HLE17 predicts that Sc2NaSbO6 (#146) has a CBM effective mass of 1.09 m₀. r²SCAN predicts that Cd3Zn2STe4 (Cm) (at 1 GPa) has a CBM effective mass of 0.11 m₀. GGA-PBEsol gives CsLi2Cl3 (P-4m2) (on the lattice of CsLi2Br3) a CBM effective mass of 0.44 m₀. GGA-PBEsol predicts that CdZn7S7Se (P3m1) has a CBM effective mass of 0.15 m₀. r²SCAN+rVV10 predicts that SnGe3Se3Te (Pm) (+3.38% shear strain between [010] and [100]) has a CBM effective mass of 0.24 m₀. HSE06+D3(BJ) predicts that UO2Cl2 (#166) (remark: doubtful) has a CBM effective mass of 7.74 m₀. SOGGA11 predicts that C4H4O2 (#4) has a CBM effective mass of 2.47 m₀. LDA predicts that SnCu2MgS4 (#111) (remark: doubtful) has a CBM effective mass of 0.28 m₀.